First-principles data

* TiAl2 (Cmmm), (100) surface, 11.8 Å film: DFT-PBE vacuum work function 4.21 eV
* Sr3CrN3 (P63/m), (0001) surface, 7.8 Å film: DFT-PBEsol (remark: doubtful: a reported test of magnetic order or of stability may not show what is said of it) vacuum work function 2.62 eV
* SnZnTeSe (R3m), sheet, 2 layers: DFT (LDA) (remark: doubtful) vacuum work function 3.86 eV
* Fe2PBr (P4mm, no. 99), free-standing 2D crystal, 4 layers: rev-vdW-DF2 (remark: doubtful) vacuum work function 4.63 eV
* cerium silver antimonide (CeAgSb2) (P4/nmm, no. 129), (1 0 0) face, 8.7 Å film: DFT-r2SCAN (remark: doubtful) vacuum work function 4.05 eV
* TaNb2C3 (I4/mmm), (001) surface, 6.7 Å film: DFT-PBEsol vacuum work function 3.49 eV
* TiTaSi4 (Amm2), (010) surface, 3.5 Å film: r2SCAN+SOC vacuum work function 4.72 eV
* Nb2WMo2 intermetallic (R-3m, no. 166), (0001) face, 4.6 Å film: DFT-PBE vacuum work function 3.67 eV